Crystal  Symmetry  System  Method  Result
ordered Ta₀.₂₅Nb₀.₇₅O₂ (010)  Cmmm, #65  10.5 Å film  DFT (LDA)  average DOS within approximately ±0.2 eV of the Fermi level 0.444 states/eV per atom
HfSiO₄ (hafnium(IV) silicate)  F4̄3m, #216  (110) surface, 5.8 Å film  HSE06@PBE  ionization potential 6.65 eV
ordered In₀.₂₅Ga₀.₇₅Te  P3m1, #156  sulfur-for-tellurium substitution (site 2 of 4), 1 in 16  PBE+D3(BJ)  computed widest gap in the density of states around EF 0.262 eV; computed ε(lowest unoccupied) − ε(highest occupied) 0.262 eV
wurtzite gallium mononitride  P6₃mc, #186  neutral native nitrogen interstitial, 36-atom cell  WC  total spin moment ms of the cell 1 Bohr magnetons; largest single-site spin moment (m_max) 0.547 Bohr magnetons